DFT results

When an O atom (bonded to 3 Ga at 1.87 to 1.89 Å) in amorphous Ga-Zn oxide (Ga:Zn = 5:1) (defect-free, quenched sample 7) is calculated with LAK on r2SCAN geometries (remark: such values missed their lab check; a learned potential made the glass), the C_Q(¹⁷O) is 5.49 MHz.